DFT results

At the HSE06 hybrid DFT level, AgNa$_{4}$Cl$_{5}$ (Immm) (lattice parameters set to KNa$_{4}$Cl$_{5}$ values) shows a bulk modulus B$_{0}$ of 17 GPa. According to DFT (PBEsol), CsGeSbI$_{6}$ (P312) has a bulk modulus B$_{0}$ of 10 GPa. At the PET-MAD-S 1.6 (machine-learned potential) level, ZrTiGe$_{2}$Se$_{2}$ (P4mm) (lattice parameters set to ZrTiSi$_{2}$Se$_{2}$ values) shows a bulk modulus B$_{0}$ of 93 GPa. At the MACE-MPA-0 (machine-learned potential) level, Li$_{3}$TaS$_{3}$Te (R3m) shows a bulk modulus B$_{0}$ of 14 GPa.